Ba$_{2}$MoWO$_{6}$ [Fm$\bar{3}$m, #225] by HSE06 (remark: doubtful: it includes the strain energy of another functional's geometry) => ΔH$_{mix}$ relative to BaMoO$_{3}$ (Pm$\bar{3}$m) and BaWO$_{3}$ (Pm$\bar{3}$m) -116.0 meV atom⁻¹